Calculated properties

We ran PBEsol on InCuAu3(001) surface in P2_1/c (16.6 Å thick film) (remark: doubtful) and found that its density of states within about 0.2 eV of the Fermi energy is 0.311 states/eV per atom.

When the (10-10) surface of tin monoarsenide (SnAs) in P6_3/mmc (3.4 Å thick film) is calculated with r2SCAN, the density of states within about 0.2 eV of the Fermi energy is 0.462 states/eV per atom.

We ran LDA on GaNi2La2 in Cmmm and found that its density of states within about 0.2 eV of the Fermi energy is 0.721 states/eV per atom.

When Ni5MgP2(010) surface in Immm (6.4 Å thick film) is calculated with r2SCAN, the density of states within about 0.2 eV of the Fermi energy is 0.872 states/eV per atom.

When InCu5(10-10) surface in P-62m (15.9 Å thick film) is calculated with SG4, the density of states within about 0.2 eV of the Fermi energy is 0.339 states/eV per atom.

When Cu5Au(10-10) surface in P-62m (7.8 Å thick film) is calculated with HSE06 (remark: doubtful), the density of states within about 0.2 eV of the Fermi energy is 0.325 states/eV per atom.

We ran HSE06 on Cu2Au(001) surface in I4_1/amd (5.7 Å thick film) and found that its density of states within about 0.2 eV of the Fermi energy is 0.273 states/eV per atom.

We ran BEEF-vdW on Ni2CoRu3(010) surface in Cm (5.2 Å thick film) and found that its density of states within about 0.2 eV of the Fermi energy is 1.483 states/eV per atom, its spin polarization near E_F is 0.04 % and its largest atomic spin magnetic moment is 1.592 μB.

We ran r2SCAN on the (10-10) surface of IrZnGa in P-62m (8.2 Å film) and found that its density of states within about 0.2 eV of the Fermi energy is 0.354 states/eV per atom.

When MoNb2ZrN4 in P3m1 is calculated with PBEsol, the density of states within about 0.2 eV of the Fermi energy is 0.403 states/eV per atom, the G_Hill is 158.2 GPa, the Young's modulus E in the Hill approximation is 408.1 GPa, the elastic constant C11 is 557.6 GPa, the elastic constant C12 is 210.8 GPa and the elastic constant C13 is 195.9 GPa.

When a (10-10) film of SnCo3Nb2 (approximately 9 Å thick, indexed in the unit cell of the ordered structure) is calculated with r2SCAN, the density of states within about 0.2 eV of the Fermi energy is 1.141 states/eV per atom.

We ran OFR2 on a (001) film of LaCaSi2 (ca. 13 Å thick, in the ordered crystal's own setting, outermost Si sites occupied by Ge) and found that its density of states within about 0.2 eV of the Fermi energy is 0.465 states/eV per atom.

We ran PBEsol on PdV(110) surface in P4/mmm (7.5 Å thick film) and found that its density of states within about 0.2 eV of the Fermi energy is 1.313 states/eV per atom, its spin polarization near E_F is 3.07 % and its largest atomic spin magnetic moment is 1.428 μB.

We ran HSE06 on SnNi2Pu2(100) surface in P4/mbm (10.5 Å thick film) (remark: not the ground state) and found that its density of states within about 0.2 eV of the Fermi energy is 0.394 states/eV per atom, its spin polarization near E_F is 26.25 % and its largest atomic spin magnetic moment is 4.871 μB.

When BiSn4In10(100) surface in I4/m (11.2 Å thick film) is calculated with vdW-DF3-opt2 (remark: doubtful), the density of states within about 0.2 eV of the Fermi energy is 0.370 states/eV per atom.

When AgRhTi4(110) surface in P4/mmm (4.2 Å thick film) is calculated with HISS, the density of states within about 0.2 eV of the Fermi energy is 0.953 states/eV per atom.